Formula & Space group & Functional & Shear modulus μ [GPa] & Elastic modulus [GPa] \\
\hline
Eu$_2$Pd$_3$AuGa$_4$ & P$\bar{4}$m2 & r2SCAN meta-GGA & 18.6 & 52 \\
Mg$_2$HgZnS$_4$ & I$\bar{4}$2m & r2SCAN meta-GGA & 22 & 59 \\
Hg$_2$Cd$_2$ZnTe$_5$ & I$\bar{4}$m2 & r²SCAN+rVV10 & 15 & 40 \\
MnCr$_2$O$_8$ & P$\bar{3}$ & r²SCAN+rVV10 & 28 & 65 \\
Na$_3$BS$_3$ & C2/c & r2SCAN meta-GGA & 16 & 38 \\
Ba$_2$NF & R$\bar{3}$m & r²SCAN+rVV10 & 27 & 69 \\
Hf$_2$CoIn & C2/m & r2SCAN meta-GGA & 49 & 129 \\
NaLaTiO4 & P4/nmm & r2SCAN meta-GGA & 55 & 144 \\
TiPt$_3$Cu$_2$ & Cmmm & r2SCAN meta-GGA & 88 & 234 \\
CdInSbTe & Pmn21 & r²SCAN+rVV10 & 17 & 46 \\
Ag$_2$Au$_2$In & C2/c & r2SCAN meta-GGA & 22 & 61 \\
Hg$_2$Cd$_2$TeS$_3$ & C2 & r²SCAN+rVV10 & 14 & 39 \\
Pr2CuFeO6 & P21/c & r²SCAN+U & 79 & 206 \\
CdSiP$_2$ chalcopyrite & - & r²SCAN+rVV10 & 42 & 109 \\
Nd2Mn3Cu9As7 & P-6 & r2SCAN meta-GGA & 45 & 117 \\
ZrMoN2 & P63/mmc & r2SCAN meta-GGA & 126 & 330 \\